Calculated properties

Task: estimate the PBE+D3(BJ) result for trigonal ordered WSe1.25Te0.75 (P3m1).
Answer: E_form -0.35 eV per atom

Q: What does DFT (r2SCAN) give for rhombohedral InAlO3 (R-3c)?
A: The E_form is -2.48 eV per atom.

Q: What does PET-OMat-S (machine-learned potential) give for monoclinic Sc2YN3 (C2/m)?
A: The E_form is -1.86 eV per atom.

Task: estimate the DFT-PBE result for Dy3Fe2Si7 (Cmmm).
Answer: E_form -0.62 eV per atom

Q: What does DFT-PBEsol give for cubic LiMnF3 (P2_13) (remark: not the ground state)?
A: The E_form is -2.52 eV per atom.

Q: What does DFT-PBE give for monoclinic Ti2PtNiSi2 (P2_1/m)?
A: The E_form is -0.92 eV per atom.

Task: estimate the DFT-PBEsol result for tetragonal Ba2HfPbO6 (P4/mmm).
Answer: E_form -2.63 eV per atom

Q: What does PET-OMat-S (machine-learned potential) give for tetragonal Y2Co2AlAs (P4mm)?
A: The E_form is -0.64 eV per atom.

Q: What does rSCAN give for monoclinic Pb3Hf2SnO9 (Pm)?
A: The E_form is -2.46 eV per atom.

Task: estimate the DFT-PBE result for tetragonal BaSrNb2O6 (P4/mmm).
Answer: E_form -2.86 eV per atom

Task: estimate the PET-OMat-S (machine-learned potential) result for hexagonal MoSiC2 (P6_3mc).
Answer: E_form 0.26 eV per atom

Q: What does DFT-PBE give for tetragonal Li3PS2Se2 (P-42m) (Cmm2 ordering, 57% unlike pairs) (remark: doubtful: the cells may differ in a second way, such as a distortion that only some of them made, so their differences needn't come from the stated change)?
A: The E_form is -0.85 eV per atom.